Calculated properties

GaAlS3 (Cmc21) by DFT-LDA (remark: doubtful: it includes the strain energy of another functional's geometry) → formation energy from the elements -1.00 eV per atom
Al8Ni2Rh4RuIr (Imm2, No. 44) by r²SCAN → formation energy from the elements -0.98 eV per atom
Zn4AuPt3 (P4/mmm, No. 123) by BEEF-vdW → formation energy from the elements -0.45 eV per atom
Ir4MnGe6 (I-42m, No. 121) by SevenNet-l3i5 (machine-learned potential) (remark: not the ground state) → formation energy from the elements -0.23 eV per atom